{"formula": "Fe₃Co (111) surface", "sg": "P4/mmm", "xc": "RPBE", "specific surface energy [J/m²]": 2.18}
{"formula": "EuI₃ (021) surface", "sg": "Cmcm", "xc": "r2SCAN+rVV10", "specific surface energy [J/m²]": 0.19}